Calculated properties

rev-vdW-DF2//r2SCAN+rVV10 predicts that the reaction O-WCl4* + H2 → O-WHCl3* + HCl (co-reactant's ligand exchange; following O-H* + WCl5 → O-WCl4* + HCl; the grafted W is bonded to one O and one OH of the surface) on hydroxylated α-cristobalite SiO₂(101) with 4.9 single silanols per nm² (1.63 nm² cell) (remark: not checked against measurements) has an adsorption energy before reaction, E(adsorbed) − E(separated) of -0.08 eV, a reaction energy from separated reactants to separated products of 1.05 eV, an energy of the separated products relative to the separated reactants, at the best site found of 1.01 eV, an E(adsorbed products) − E(separated reactants), before desorption of 0.82 eV and an energy of desorption of the gaseous product of 0.23 eV.

rev-vdW-DF2//r2SCAN+rVV10 predicts that the reaction SiF4(g) → SiF3* + F* (dissociative adsorption; the two halves go to the two atoms of one dimer) at whichever two nearby dimer atoms give the lowest path (bare Ge and bare Ge) on clean (001) surface of germanium with 2×1 periodicity (2.56 nm² cell) (remark: not checked against measurements) has an adsorption energy before reaction, E(adsorbed) − E(separated) of -0.24 eV and a reaction energy with the separated reactants as the zero of energy, to the product of -0.28 eV.

r2SCAN+rVV10 predicts that the reaction GeCl4(g) → GeCl3* + Cl* (dissociative adsorption) at two top atoms that face each other across a trough (bare Si and bare Si) on H-covered Si(110) surface, apart from the reacting sites (1.25 nm² cell) (remark: not checked against measurements) has an adsorption energy before reaction, E(adsorbed) − E(separated) of -0.35 eV and a reaction energy with the separated reactants as the zero of energy, to the product of -2.94 eV.

r2SCAN+rVV10 predicts that the etch step (*N)2HfF2 + HF(g) → (*N)HfF3 + *NH (HF breaking the Hf-N back bond; once the site has reacted with 1 HF; Hf in place of the reacting Si atom; the site also has a dative bond to *NH; the site also has a dative bond to *NH2) on (0001) surface of β-Si₃N₄ terminated by NH₂ (6.0 nm⁻²) and NH (6.0 nm⁻²) (1.50 nm² cell) (remark: not checked against measurements) has an E_ads = E(surface + reactant) − E(surface) − E(reactant) of -0.86 eV.